Simulation summary

According to r²SCAN, substitutional Cu on the Zr site in monoclinic ZrO2 (space group P21/c) (charge -3, atom: Zr with 7 O at 1.95 to 2.32 Å, 4.1 Å from the defect) has a ground-state q_Bader(Zr) of 2.63 e and a Bader charge difference Δq of Zr (defective minus pristine crystal) of -0.04 e.
According to r²SCAN, substitutional Al on the Hf site in ordered Hf0.5Zr0.5O2 (space group Pc) (polar orthorhombic phase, Hf and Zr in alternate (001) planes, charge -1) has an atoms-in-molecules (AIM) charge of one zirconium atom 4.1 Å from the defect's center of 2.66 e.